DFT results

LDA run on Pb3ZrTi2O9 (space group Pm, monoclinic) (remark: doubtful: it includes the strain energy of another functional's geometry) finished: formation energy = -2.66 eV/atom
MACE-MPA-0 (machine-learned potential) run on ordered PbS0.4Se0.4Te0.2 (space group R-3m, rhombohedral) finished: formation energy = -0.52 eV/atom
r²SCAN run on ilmenite-type MgGeO3 (remark: doubtful: it includes the strain energy of another functional's geometry) finished: formation energy = -2.39 eV/atom [experiment: MgGeO3 (phase not stated): formation enthalpy = -1208.3 kJ/mol (298 K)]
TPSS run on YAlSc4In2N8 (space group C2/m, monoclinic) (remark: doubtful: it includes the strain energy of another functional's geometry) finished: formation energy = -1.24 eV/atom
SevenNet-l3i5 (machine-learned potential) run on InGa2P3 (space group Cm, monoclinic) finished: formation energy = -0.34 eV/atom
PET-OMat-S (machine-learned potential) run on ordered Al0.25Ga0.75Sb0.25As0.75 (space group R3m, rhombohedral) finished: formation energy = -0.29 eV/atom
r²SCAN run on CdGa4As4S (space group R3m) finished: formation energy = -0.52 eV/atom
r²SCAN run on Hf5NbC6 (space group C2/m, monoclinic) (remark: doubtful: it includes the strain energy of another functional's geometry) finished: formation energy = -1.12 eV/atom
PBE run on MnNbP2 (space group P-3m1) finished: formation energy = -0.75 eV/atom
revTPSS run on ordered LaPdPtGa1.5Al1.5 (space group P-3m1, trigonal) (remark: doubtful: it includes the strain energy of another functional's geometry) finished: formation energy = -0.87 eV/atom
LAK run on ordered Sn0.125Si0.875C (space group Pm, monoclinic) (remark: doubtful: it includes the strain energy of another functional's geometry) finished: formation energy = -0.09 eV/atom
PBEsol run on In2GaSe3, sheet finished: formation energy = -0.48 eV/atom
r²SCAN run on PdF4 (space group I4_1md, tetragonal) (remark: doubtful: it includes the strain energy of another functional's geometry) finished: formation energy = -1.36 eV/atom
PET-MAD-S 1.6 (machine-learned potential) run on SnPb3C2Ge2 (space group R3m) finished: formation energy = 0.93 eV/atom
rev-vdW-DF2 run on CoMoS2Se2 (space group Cm, monoclinic) finished: formation energy = -0.48 eV/atom
PBE run on CaGeSi (space group R3m, rhombohedral) finished: formation energy = -0.42 eV/atom
PBEsol run on TiIrO4 (space group P2_1/c, monoclinic) finished: formation energy = -1.84 eV/atom
SCAN run on ordered Ge0.5Si0.5O2 (space group C2, monoclinic) (remark: doubtful: it includes the strain energy of another functional's geometry) finished: formation energy = -2.38 eV/atom
PBEsol run on Al3SbAs2 (space group Cmc2_1, orthorhombic) finished: formation energy = -0.31 eV/atom
PBEsol run on CoNi3HfZrSi4 (space group P2) finished: formation energy = -0.86 eV/atom
PBE run on BaSrHf2O6 (space group Cmmm) finished: formation energy = -3.31 eV/atom
SevenNet-l3i5 (machine-learned potential) run on ordered Mg0.5Cd0.5SnO3 (space group R3, rhombohedral) finished: formation energy = -1.75 eV/atom
PBE run on K2Na2Pb2P3N (space group Fmm2) finished: formation energy = 0.09 eV/atom
r²SCAN run on ZrPtSi2 (space group Pmn2_1, orthorhombic) (remark: doubtful: it includes the strain energy of another functional's geometry) finished: formation energy = -0.71 eV/atom